{"compound": "indium monophosphide (InP)", "system": "defect pair of a hydrogen interstitial defect and substitutional tin on the indium site, charge state 0, C_3v symmetry", "method": "RPBE at r2SCAN's lattice", "d(H–P) at the defect (64-atom host supercell, 1 k-point) [Å]": 1.455}